According to RPBE, VN (Fm-3m, no. 225) (pure shear stress on the (001) plane in the [110] direction) (remark: not checked against measurements; in r2SCAN the structure is unstable, or nearly so, even before it's strained; earlier instabilities weren't tested) has an engineering shear strain γ at the ideal shear strength of 36.4 %.
At the PBEsol level, Co (P63/mmc, no. 194) (pure shear stress on the (10-10) plane in the [0001] direction) (remark: not checked against measurements) shows an engineering shear strain γ at the ideal shear strength of 9.7 %.
At the r2SCAN level, BAs (F-43m) (in shear on (110) along [1-10], other stresses relaxed) (remark: not checked against measurements; another distortion may set in much earlier) shows an engineering shear strain γ at the ideal shear strength of 42 %.
According to r2SCAN, GeTe (R3m) (polar rhombohedral structure, in shear on (0001) along [-12-10], other stresses relaxed) (remark: not checked against measurements; the functionals may not fail in the same way; the crystal gives way abruptly) has an engineering shear strain γ at the ideal shear strength of 5.7 %.